formula & space group & method & remark & E_form [eV/atom] \\
\hline
tetragonal Sn2CaCdCu4S8 & P-42m & PET-OMat-S (machine-learned potential) & - & -0.57 \\
Hf2VN3 & I4/mmm & r2SCAN & doubtful: it includes the strain energy of another functional's geometry & -1.79 \\